First-principles data

* orthorhombic Al1 As4 B1 In2 (space group Amm2): PBEsol average volume per atom 22.8 Å^3/atom